compound  symmetry  case  theory  remark  result  measured
TlNa4Cl5  Immm  -  DFT (PBEsol)  doubtful  hole mass (harmonic mean over directions) 0.659 m_e  -
B3N2P  Fmm2  at 3 GPa  r2SCAN+D3(BJ)  -  lattice constant a 2.694 Å; lattice constant b 6.613 Å; lattice constant c 14.35 Å; density 2.376 g/cm³; mean distance to the nearest neighbour 1.504 Å; shortest distance from P to its first shell of neighbours 1.741 Å  -
MnPd2Al4  R-3m  -  DFT (PBEsol)  -  density 6.026 g/cm³; mean distance to the nearest neighbour 2.537 Å; lattice constant a 4.203 Å; lattice constant c 20.31 Å; mean distance from the Pd site to its 11 nearest neighbours 2.664 Å  -
Pd8TeS  P-4  +1.5% shear strain between [110] and [001]  TM  -  density of states within about 0.2 eV of the Fermi level 0.490 states/eV per atom  -
ScMnSi  P4/nmm  -  DFT (PBEsol)  -  density 4.565 g/cm³; mean distance to the nearest neighbour 2.512 Å; lattice constant a 3.748 Å; lattice constant c 6.627 Å; mean distance from the Si site to its 9 nearest neighbours 2.610 Å  ScMnSi (Fe2P type, P-62m): density 4.44 g/cm³ (X-ray density, X-ray diffraction)
CoAgCu3  R3m  (0001) biaxial strain, ε = -3%  MACE-MPA-0 (machine-learned potential)  -  energy relative to the unstrained cell 22.69 meV/atom; mean in-plane stress, positive in tension -9.965 GPa  -
Pb4GeS2Se3  R-3m  -  optB88-vdW  doubtful  mean electron effective mass 0.15 m_e  -
Sr3Ca3HfO8  C2/m  -1% [001] uniaxial strain  DFT (PBEsol)  -  mean electron effective mass 0.66 m_e  -
manganese ditelluride  Cmce  (001) biaxial strain, ε = -0.8%  rev-vdW-DF2  -  energy relative to the unstrained cell 0.584 meV/atom; mean in-plane stress, positive in tension -0.405 GPa  -
Pd8Cu  I4/mmm  -  MACE-MPA-0 (machine-learned potential)  -  bulk modulus 144 GPa  -
CoPt2  I4/mmm  -1% biaxial strain in the (001) plane  DFT (PBEsol)  -  strain normal to the (001) plane 1.066 %  -
Cu2CdSnS2Se2  Fmm2  -  evGW0@r2SCAN  -  computed band gap 0.44 eV  -
BaReF6  R-3  -  SevenNet-l3i5 (machine-learned potential)  -  volume 23.8 Å³/atom  -
NaSb3O4Br2  Amm2  -  hybrid DFT (HSE06)  -  mean electron effective mass 0.55 m_e  -
iron metagermanate  Cmcm  -  vdW-DF-cx  -  net magnetic moment 0.80 μB/atom  -
Ba3SrZn3Cl14  P31m  -  PBEsol+D3  -  computed band gap 4.04 eV  -
TaNiCo2  P4/mmm  -  DFT (PBEsol)  -  formation energy -0.31 eV/atom  -
RuCoCuAl  P4mm  +4.5% shear deformation between [001] and [110]  HSE12s  doubtful: the run may have ended in a false, metastable or unconverged electronic or spin state  net magnetic moment 0.67 μB/atom  -
Cd4S2SeTe  C2  -  B3LYP  -  computed band gap 1.81 eV  -
CsRbF4  I4_1/amd  -  hybrid DFT (HSE06)  -  computed band gap 0.77 eV  -
AgCuSnTe3  P21/m  -  DFT (r2SCAN)  -  density of states within about 0.4 eV of the Fermi level 0.446 states/eV per atom  -
cadmium diarsenide  I4_122  (100) biaxial strain, ε = -1.6%  GLLB-SC  -  computed smallest direct gap 1.189 eV  -
Cs3PbSb3  Cm  -  DFT (PBEsol)  -  formation energy -0.37 eV/atom  -
CoPdS2  P-6m2  -  MACE-MPA-0 (machine-learned potential)  -  lowest optical phonon at the zone centre (negative if imaginary) 57.24 cm⁻¹  -
CaYPTe  R3m  -  DFT (PBEsol)  -  formation energy -1.56 eV/atom  -
kyanite (Al2SiO5)  P-1  -3.6% biaxial strain in the (100) plane, other dimensions held  mBJ  -  computed smallest direct gap 8.464 eV  unstrained Al2SiO5 (kyanite, P-1): band gap 9.4 eV (300 K, normal-incidence specular reflectance)
ZrTeFI  R3m  ordered R3m structure with 40% unlike-atom pairs  HSE06+D3  -  lattice constant a 3.928 Å; lattice constant c 22.74 Å; density 5.980 g/cm³; mean distance to the nearest neighbour 2.633 Å  -
pyrite-type GeN2  -  (001) biaxial strain, ε = -1%  hybrid DFT (HSE06)  -  computed band gap 4.01 eV  -
zinc-blende cobalt mononitride  -  (110) biaxial strain, ε = -2%  rSCAN  -  density of states within about 0.2 eV of the Fermi level 0.700 states/eV per atom; mean Fermi velocity 4.989 10⁵ m/s  -
TiV3C3  R3m  (0001) biaxial strain, ε = -1.5%  DFT (PBEsol)  -  volume 9.8 Å³/atom  -
Na2AgBiS4  P2  -  DFT (r2SCAN)  -  volume 21.8 Å³/atom  -
PtTaF6  Fm-3m  -  MACE-MPA-0 (machine-learned potential)  without LO-TO splitting  highest zone-center phonon frequency 673 cm-1  -